Within r²SCAN, an O atom (bonded to 3 In; 3.97 Å from the defect) at interstitial H (charge +1; as a hydroxyl; nearest metals Zn at 2.4 Å, In at 2.6 Å, Ga at 2.6 Å, In at 2.8 Å and In at 3.1 Å) in amorphous In-Ga-Zn oxide (In:Ga:Zn = 5:1:3) (remark: not checked against measurements; a learned potential made the glass; without the cell's charged background, about 0.2 eV higher per unit of positive charge; with the core hole its sign may differ) is found to have an initial-state contribution to the O 1s binding energy shift from the average over O atoms in the defect-free film of -0.49 eV and an initial-state O 1s core-level binding energy shift relative to the same atom in the defect-free structure of 0.04 eV.